DFT results

Crystal & Case & Functional & Remark & Onset energy of the oxygen K-edge NEXAFS spectrum at the 0.25 Mb level [eV] & E$_{centroid}$ (O K-edge XAS, 528–548 eV) [eV] & O K-edge XAS peak position (1st of 3 peaks) [eV] & Energy of the 2nd of 3 peaks in the O K-edge XANES [eV] & O K-edge photoabsorption peak location (no. 3 of 3) [eV] \\
\hline
amorphous InGaZnO4 of low density (5.53 g/cm³) & O atom (neighbours Ga at 1.87 Å (which has 5 O), Zn at 1.92 Å (5 O), Ga at 1.93 Å (5 O)), defect-free, quenched sample 2, 1 eV broadening, energy scale calibrated to ZnO's measured peak & r2SCAN with a full core hole & such values missed their lab check; a learned potential made the glass & 532.39 & 538.73 & 534.4 & 538.1 & 545.7 \\